DFT results

DFT-r2SCAN run on HfMn2Be3 [P6/mmm] finished: largest atom-resolved magnetic moment = 2.97 Bohr magnetons, saturation magnetic polarisation J_s = 0.00 T, magnitude of the spin polarisation P at the Fermi energy = 0.00 %, energy advantage of parallel spin alignment over the best alternative arrangement = -106 meV per magnetic atom
the learned potential PET-OMATPES, at its own relaxed structure and not DFT's run on Co3WN5 [P3, no. 143] finished: volume after relaxation with a machine learning potential = 17.10 A^3/atom, formation energy ΔE_f with structures relaxed and evaluated by a machine-learned interatomic potential = -0.013 eV/atom, ΔE_MLIP vs. competing phases (all phases MLIP-relaxed) = 132 meV per atom
DFT-r2SCAN run on La2NbO4 [P4/n, no. 85] finished: ρ = 6.19 g/cm^3, ΔE vs. competing phases = 135 meV per atom, atomisation energy per atom = 6.83 eV/atom
r2SCAN+rVV10 run on PtV2Te3 [Pmmn, no. 59] finished: ΔH_f = -0.38 eV/atom
PET-MAD, harmonic, on a structure that the potential relaxed and DFT didn't run on Ag2ZnSnS3 [P21, no. 4] finished: minimum optical mode frequency at Γ from a machine-learning force field (MLFF, imaginary modes negative) = 28 1/cm, ML-potential frequency of the top Gamma-point phonon excluding the LO shift = 320 1/cm, lowest phonon frequency at cell-doubling wavevectors from a machine-learning potential (negative if imaginary) = 21 1/cm, MLIP minimum phonon frequency ω_min (negative if imaginary, otherwise 0) = 0 1/cm, highest phonon frequency from a machine-learned interatomic potential = 329 1/cm, ⟨ω_ph⟩ (ML potential) = 160 1/cm
DFT-HSE06 run on VMoO5 [Cc] finished: mean altermagnetic spin-splitting energy calculated with the HSE06 hybrid functional = 0.026 eV
r2SCAN+U run on FeMoF6 [Imma, no. 74] finished: ρ = 2.89 g/cm^3
DFT-PBEsol run on (100)-oriented Co2NbSn surface [I4/mmm, no. 139] finished: work function = 4.41 eV
r2SCAN+U run on CuAuCrO5 [C2/m] finished: cell volume per atom = 14.2 A^3/atom
DFT-r2SCAN run on (11-22)-oriented Nb2Fe3Al surface [P63/mmc, no. 194] finished: surface energy σ = 2.52 J/m2
DFT-r2SCAN run on Zr3O [P63/mcm, no. 193] finished: modulus of rigidity = 36 GPa, Young's modulus E = 99 GPa
r2SCAN+rVV10 run on (0001)-oriented MgMnCo3Ge surface [P63mc, no. 186] finished: surface energy σ = 1.91 J/m2
r2SCAN+rVV10 run on Co2RuSb4 [P21/c, no. 14] finished: largest atom-resolved magnetic moment = 0.99 Bohr magnetons, saturation magnetic polarisation J_s = 0.00 T, magnitude of the spin polarisation P at the Fermi energy = 0.00 %
DFT-r2SCAN run on Ni2Pd3Cu3 [P4mm, no. 99] finished: K_0 = 181 GPa
diffusion Monte Carlo on cohesion (with LDA's fixed nodes, against r2SCAN) run on Al2SiO5 [Pnnm, no. 58] finished: ΔE_coh (DMC − DFT) = 0.02 eV/atom
DFT-r2SCAN run on LiScSn [F-43m] finished: net spin moment = 0.00 μB/atom